DFT results

Within r2SCAN, rhombohedral B7N2P3As2 (R3m) is found to have a unit-cell parameter a of 3.119 Å, a lattice parameter c of 53.19 Å, a density ρ of 3.852 g cm⁻³ and an average distance from each atom to its closest neighbor of 1.828 Å.

Within r2SCAN, rhombohedral ordered W0.5Mo0.5O3 (R3m) is found to have a volume per atom of 14.1 Å^3/atom.

tetragonal ordered Ba0.5Sr0.5ZnCl4 (I-4) was studied in PBEsol, where its conduction-band effective mass equals 0.41 m₀.

Within SevenNet-0 (machine-learned potential), trigonal Cd3Hg3S2Se4 (P3m1) is found to have a ΔE_f of -0.40 eV atom⁻¹.